Simulation summary

[r2SCAN+rVV10] Si(100) (2×1) reconstructed surface with every dimer atom capped by one H, reaction Si-H* + HfCl4 → Si-Cl* + HfHCl3, 1.18 nm² cell (remark: this method missed its lab check on barriers): activation barrier from the adsorbed state = 1.17 eV, transition-state energy relative to the separated reactants = 0.71 eV
[ωB97M-V//r2SCAN+rVV10] amorphous SiO₂ with 4.1 OH/nm², reaction O-H* + HfCl4 → O-HfCl3* + HCl, 1.45 nm² cell (remark: r2SCAN+rVV10 missed its lab check on barriers; one patch of a glass that a learned potential made; the slab has a lower form): activation barrier from the adsorbed state = 0.72 eV, transition-state energy relative to the separated reactants = -0.72 eV
[RPBE//r2SCAN+rVV10] bare silicon (001) wafer surface, 2×1 reconstructed, reaction H2O(g) → OH* + H* (dissociative adsorption) at the two atoms of one dimer (bare Ge and bare Ge), 2.36 nm² cell (remark: r2SCAN+rVV10 missed its lab check on barriers; the adsorbed state is at another site): activation energy from the adsorbed state = 1.10 eV
[ωB97M-V//r2SCAN+rVV10] bare a-HfO₂, reaction Hf(NEtMe)4 → Hf(NEtMe)3* + NEtMe* (Hf(NEtMe)4 = tetrakis(ethylmethylamido)hafnium), 1.19 nm² cell (remark: r2SCAN+rVV10 missed its lab check on barriers; crowded by its periodic images; one patch of a glass that a learned potential made; the adsorbed molecule has a nearly broken bond): activation barrier from the adsorbed state = 0.35 eV
[r2SCAN+rVV10] hydroxylated α-Al2O3(0001), with 15.3 bridging OH per nm², reaction O-H* + SiH3(NSi2H6) → O-SiH3* + disilazane (first ligand exchange), 1.37 nm² cell (remark: this method missed its lab check on barriers): activation energy from the adsorbed state = 0.82 eV, transition-state energy relative to the separated reactants = 0.24 eV, Eb,rev referenced to the adsorbed products = 1.48 eV, overall kinetic barrier for reaction and desorption (largest cumulative climb between any state and a later one) = 0.85 eV
[r2SCAN+rVV10] H-covered Ge(001)-2×1, strained by −3.0% in its plane, reaction H* + H* → H2(g) (recombinative desorption) with one atom from each of two neighbouring top atoms that aren't dimerised (GeH-H and GeH-H), 2.41 nm² cell (remark: this method missed its lab check on barriers; a lower path may exist): reaction barrier = 2.13 eV, Eb,rev referenced to the adsorbed products = 2.19 eV
[rev-vdW-DF2//r2SCAN+rVV10] β-Si₃N₄ (0001) surface with NH₂ and NH densities of 6.0 and 6.0 nm⁻², respectively, reaction N-H* + HfCp(NMe2)3 → N-Hf(C5H5)(NMe2)2* + HNMe2 (first ligand exchange), 1.50 nm² cell (remark: r2SCAN+rVV10 missed its lab check on barriers): activation energy from the adsorbed state = 1.25 eV, transition-state energy relative to the separated reactants = 0.50 eV, Eb,rev referenced to the adsorbed products = 0.24 eV